{"compound": "short-circuited Rh/o-Hf0.5Zr0.5O2/Rh heterostructure (polar Pca2_1 phase, all layers (111)-oriented)", "system": "6 cation planes thick, ordered alloy, fcc Rh strained to fit the film, abrupt single-domain model, polarization counted from cubic fluorite, with 1 O removed for each outermost cation at its top interface, polarized away from the top interface, planes counted from the interface that the polarization points away from", "method": "r2SCAN+rVV10", "remark": "not checked against measurements", "cation–anion polar displacement along the film normal in cation plane 2 [Å]": 0.19, "cation–anion polar displacement along the film normal in cation plane 3 [Å]": 0.19, "cation–anion polar displacement along the film normal in cation plane 4 [Å]": 0.20, "cation–anion polar displacement along the film normal in cation plane 5 [Å]": 0.19, "cation–anion polar displacement along the film normal in cation plane 6 [Å]": 0.25}
{"compound": "polar Pca2_1 Hf0.5Zr0.5O2(001) slab between the (111) faces of two nickel electrodes shorted together", "system": "d = 8 cation planes, ordered cation sublattice, fcc Ni strained to be commensurate with the film, one domain, abrupt junctions, P referred to cubic fluorite and pointing toward higher plane numbers", "method": "r2SCAN+rVV10", "remark": "not checked against measurements", "cation–anion polar displacement along the film normal in cation plane 2 [Å]": 0.31, "cation–anion polar displacement along the film normal in cation plane 3 [Å]": 0.32, "cation–anion polar displacement along the film normal in cation plane 4 [Å]": 0.32, "cation–anion polar displacement along the film normal in cation plane 5 [Å]": 0.32, "cation–anion polar displacement along the film normal in cation plane 6 [Å]": 0.33, "cation–anion polar displacement along the film normal in cation plane 7 [Å]": 0.35}
{"compound": "polar Pca2_1 HfO2(001) slab between the Ti faces of two TiN(111) electrodes shorted together", "system": "8 cation planes thick, rock-salt TiN strained to fit the film, abrupt single-domain model, polarization counted from cubic fluorite, with 1 O removed for each outermost cation at its top interface, polarized toward the top interface, planes counted from the interface that the polarization points away from", "method": "r2SCAN+rVV10", "remark": "not checked against measurements", "cation–anion polar displacement along the film normal in cation plane 2 [Å]": 0.24, "cation–anion polar displacement along the film normal in cation plane 3 [Å]": 0.25, "cation–anion polar displacement along the film normal in cation plane 4 [Å]": 0.26, "cation–anion polar displacement along the film normal in cation plane 5 [Å]": 0.26, "cation–anion polar displacement along the film normal in cation plane 6 [Å]": 0.25, "cation–anion polar displacement along the film normal in cation plane 7 [Å]": 0.23}
{"compound": "polar Pca2_1 Hf0.5Zr0.5O2(001) slab between the (111) faces of two silver electrodes shorted together", "system": "8 cation planes thick, ordered alloy, fcc Ag strained to fit the film, abrupt single-domain model, polarization counted from cubic fluorite, polarized from bottom to top, with one O moved from the film's outermost layer into the electrode at the top interface, one per 79 Å², neutral cell, planes counted from the interface that the polarization points away from", "method": "r2SCAN+rVV10", "remark": "not checked against measurements", "cation–anion polar displacement along the film normal in cation plane 2 [Å]": 0.31, "cation–anion polar displacement along the film normal in cation plane 3 [Å]": 0.32, "cation–anion polar displacement along the film normal in cation plane 4 [Å]": 0.31, "cation–anion polar displacement along the film normal in cation plane 5 [Å]": 0.32, "cation–anion polar displacement along the film normal in cation plane 6 [Å]": 0.33, "cation–anion polar displacement along the film normal in cation plane 7 [Å]": 0.34}